1. α-cristobalite SiO2(101) with 4.9 single silanols per nm², gain peak (mostly the antisymmetric C-H stretch of CH2 bonded to two C) in the infrared difference spectrum (after less before, reacting groups only, field normal to the surface, 20 cm-1 line width) of the step Ru(chd)(CO)3 → Ru(chd)(CO)2* + CO (chd = 1,3-cyclohexadiene), 1.6 nm² cell: r²SCAN+rVV10 (remark: such values missed their lab check in r2SCAN+rVV10; the product may have lower forms) harmonic frequency 3063 cm^-1